First-principles data

r2SCAN run on gittinsite (CaZrSi2O7) finished: NLO coefficient d_powder = 1.30 pm/V, max. d_SHG (all polarizations parallel) = 1.88 pm/V, Miller coefficient = 0.127 pm/V